Simulation summary

Q: What does r2SCAN+rVV10 give for the reaction N-SiH2I* + NH2 → N-SiH2(NH2)* + I (ligand's substitution by a radical; following N-H* + SiH2I2 → N-SiH2I* + HI; the grafted Si is bonded to one NH of the surface) on (0001) surface of β-Si3N4 covered with NH2 (6.0 nm⁻²) and NH (6.0 nm⁻²) (cell area 1.50 nm²)?
A: The change in the cell's outward dipole (after the step, with any gaseous product gone, from the surface before the step) is 0.42 e Å.

Task: estimate the r2SCAN+rVV10 result for the etch step (*Ge)2(*GeH)GeF + H2O(g) → (*Ge)2GeF(OH) + *GeH2 (H2O breaking the Ge-Ge dimer bond) on H-Ge(100) surface (2×1, 1 H on each dimer atom) (cell area 1.28 nm²).
Answer: change in the cell's outward dipole (at the transition state, from the surface before the step) 0.47 e Å, Hirshfeld charge of the reacting O atom (at the transition state) -0.17 e, Hirshfeld charge of the reacting H atom (at the transition state) 0.12 e and change in the cell's outward dipole (with the products adsorbed, from the surface before the step) 0.19 e Å

Q: What does r2SCAN+rVV10 give for the reaction Sn (adatom) + Sb (top layer) → Sn (top layer) + Sb (adatom) (incorporation of an adatom) on clean Si(001)-2×1, with its top layer of Sb (cell area 2.36 nm²) (remark: includes a rearrangement of the surface)?
A: The change in the cell's outward dipole (with Sn in the top layer, and the Sb atom that it displaced as an adatom nearby, from the slab with Sn as an adatom) is -0.04 e Å.

Q: What does r2SCAN+rVV10 give for the etch step (*N)2(*NH)GaCl → the surface without it + GaCl(g) (GaCl leaving; once the site has reacted with 1 HCl) on pristine GaN(10-10) (cell area 0.99 nm²)?
A: The change in the cell's outward dipole (after the step, with any gaseous product gone, from the surface before the step) is 0.45 e Å.

Task: estimate the r2SCAN+rVV10 result for the etch step (*Si)SnF3 + *Si-F → *Si + *Si + SnF4(g) (SnF4 leaving, with a neighbour's F; once the site has reacted with 2 F2; Sn in place of the reacting Si atom) on F-Si(100) surface (2×1, 1 F on each dimer atom) (cell area 1.18 nm²) (remark: may include the relief of strain in an etched pit).
Answer: change in the cell's outward dipole (after the step, with any gaseous product gone, from the surface before the step) 0.34 e Å

Task: estimate the r2SCAN+rVV10 result for the etch step (*O)3Ti(OH) + HF(g) + H2O(g) → (*O)3TiF + H2O(g) + H2O(g) (HF replacing OH, with H2O as the proton's relay; Ti in place of the reacting Si atom) on low-cristobalite SiO2(101) carrying 4.9 single silanol (≡Si–OH) sites per nm² (cell area 1.63 nm²).
Answer: change in the cell's outward dipole (after the step, with any gaseous product gone, from the surface before the step) 0.02 e Å

Task: estimate the r2SCAN+rVV10 result for a neutral Ga atom on Si's site in H-covered 4H-SiC(0001) (0.98 nm² cell).
Answer: change in the cell's outward dipole (with Ga in the top atomic layer, from the slab with Ga in the fifth atomic layer) -0.09 e Å and change in the cell's outward dipole (with Ga in the top atomic layer, without that site's H, from the slab with Ga in the fifth atomic layer) 0.11 e Å

Q: What does r2SCAN+rVV10 give for the reaction SiCl3* + H* → SiCl2* + HCl(g) (elimination from an adsorbed fragment; the group's Cl leaves with the other site's H, and its Si atom bonds to that site) at two bonded surface atoms (Ge-SiCl3 and Ge-H) on otherwise H-passivated Si(110) surface (cell area 1.25 nm²) (remark: the saddle may be that of another motion)?
A: The change in the cell's outward dipole (at the transition state, from the surface before the step) is 0.06 e Å, the Hirshfeld charge of the reacting Ge atom (at the transition state) is -0.04 e, the Hirshfeld charge of the reacting H atom (at the transition state) is 0.03 e, the Hirshfeld charge of the reacting Si atom (at the transition state) is 0.33 e and the Hirshfeld charge of the reacting Cl atom (at the transition state) is -0.17 e.

Q: What does r2SCAN+rVV10 give for the etch step (*NH)2(*O)Si(OH) + HF(g) → (*NH)2SiF(OH) + *OH (HF breaking the Si-O back bond, with a neighbouring group of the surface as the proton's relay) on a-Si2N2O with coverages of 1.7 nm⁻² for NH2, 3.4 nm⁻² for OH and 3.4 nm⁻² for NH (Si site, starting coordination 2 O (1.62, 1.66 Å) + 2 N (1.70, 1.73 Å), rupture of the 1.66 Å bond, lateral cell area 1.18 nm²) (remark: its edge-sharing tetrahedra may be unusually reactive; one patch of a glass that a learned potential made; one site of one small amorphous model; the surface is metastable, as it has a lower form)?
A: The change in the cell's outward dipole (with the products adsorbed, from the surface before the step) is 0.03 e Å.

Task: estimate the r2SCAN+rVV10 result for a neutral C atom on Si's site in clean Si(001)-2×1, calculated in a cell of four dimers (cell area 1.18 nm²).
Answer: change in the cell's outward dipole (with C in the sixth atomic layer, from the slab with C in the ninth atomic layer) 0.00 e Å

Q: What does r2SCAN+rVV10 give for the etch step Br2(g) → Br (held as an anion, near the surface but with no covalent bond to it) + Br (on 3 Mo) (Br2 breaking its Br-Br bond) on monolayer MoS2, with one top S in 16 missing (cell area 1.40 nm²)?
A: The change in the cell's outward dipole (with the products adsorbed, from the surface before the step) is -0.68 e Å.

Task: estimate the r2SCAN+rVV10 result for the etch step *Al + *OH + HCl(g) → *Al-Cl + H2O(g) (HCl turning OH into H2O) on OH/H-terminated AlN(10-10) (one OH per surface Al, one H per surface N) (cell area 0.93 nm²) (remark: the surface is metastable, as it has a lower form).
Answer: change in the cell's outward dipole (after the step, with any gaseous product gone, from the surface before the step) -0.17 e Å